Calculated properties

* titanium germanide (Ti3Ge) [Cmcm], (010) surface plane, film thickness 9.1 Å: LDA E_vac − EF 4.60 eV
* In2AlGaSe4 [Pm]: r2SCAN directional harmonic mean hole mass ⟨1/mh*⟩⁻¹ 0.341 mₑ